We ran r2SCAN on the (100) face of BaPtGe3 (space group I4mm) (film 4.6 angstroms in thickness) and found that its average nearest-neighbour interatomic distance is 2.683 Å, its film thickness measured between the outermost atomic centers is 2.986 Å and its minimum atomic pair distance r_min is 2.454 Å.
We ran r2SCAN on a substitutional antimony impurity at the silicon site in andalusite (Al2SiO5) (1 out of 4) (remark: doubtful: differences from other cells or methods may come from unequal k-meshes, smearings or other settings) and found that its largest atomic spin magnetic moment is 0.167 μ_B.
We ran PBEsol on the (010) face of ordered Mg0.5Hg0.5S (space group Pna2_1) (film 12.2 angstroms in thickness) and found that its theoretical band gap is 1.8 eV.
When the (001) face of Cd2CuP2O8 (space group P-1) (film 19.5 angstroms in thickness) is calculated with LDA (remark: doubtful: it includes the strain energy of another functional's geometry), the γ_surf is 0.2 J/m².
We ran r2SCAN+D3(BJ) on N substituting for P (site 3 of 4) in AlB3P4 (space group R3m) (1 in 16) (remark: doubtful: it includes the strain energy of another functional's geometry) and found that its substitution energy is -2.7 eV.
When the (10-10) face of MgY2Rh3 (space group P-3m1) (film 4.0 angstroms in thickness) is calculated with r2SCAN+SOC, the theoretical band gap is 0.0 eV.
When a neutral nickel-site vacancy (14-fold site) in Ru2CoNi2Al5 (space group P4mm) (vs. pure elements, 40 atoms/cell) is calculated with OFR2 (remark: doubtful: it includes the strain energy of another functional's geometry), the formation enthalpy is 1.5 eV.
We ran PET-MAD-S 1.6 (machine-learned potential) on a neutral hydrogen interstitial defect in CaIrSn3 (space group I4mm) (vs. pure elements, 25 atoms/cell) and found that its formation enthalpy is 0.2 eV.
When a neutral boron interstitial defect in Zr2Sn (space group I4/mcm) (24-site supercell) is calculated with r2SCAN, the maximum change in position of a host atom is 0.325 Å.
When the (100) face of YFe4Ge2 (space group P4_2/mnm) (film 7.1 angstroms in thickness) is calculated with PBEsol, the magnetic moment is 0.7 μB per atom.
When a neutral niobium-site vacancy (site 2 of 2) in Ca2Nb3O8 (space group C2/m) (26-site supercell) is calculated with r2SCAN-L (remark: doubtful: a missing or small moment may come from starting with too little spin, or none), the electronic DOS in a window of about ±0.4 eV centered on the Fermi energy is 0.105 states/eV per atom.
We ran TM on a neutral aluminum-site vacancy in ScInAl (space group P-6m2) (vs. pure elements, 36 atoms/cell) (remark: doubtful: it includes the strain energy of another functional's geometry) and found that its formation enthalpy is 0.7 eV.